Calculated properties

DFT-PBEsol gives the (100) facet of MnGa3 (#136) (9.2-Å-thick slab) (remark: doubtful) a mean NN distance of 2.398 Å, a film thickness (nucleus to nucleus) of 7.680 Å and a shortest interatomic distance of 2.235 Å. DFT-PBEsol gives a (100) slab of FeIr2Pt (approximately 8 Å thick, with Mn on the outermost Fe sites) a mean NN distance of 2.595 Å, a thickness between the outermost atoms of 5.799 Å and a distance from a substituted site to the nearest host atom in the film of 2.653 Å. DFT-r2SCAN predicts that the (101) surface of Ti2VGe2 (P4/mbm) (9.3 Å film) has a mean NN distance of 2.525 Å, a film thickness (nucleus to nucleus) of 8.778 Å and a shortest interatomic distance of 2.476 Å. DFT-r2SCAN gives the (010) surface of BaZn2Sb2 (Pnma) (4.5 Å film) a mean NN distance of 2.773 Å, a film thickness (nucleus to nucleus) of 2.859 Å and a shortest interatomic distance of 2.627 Å.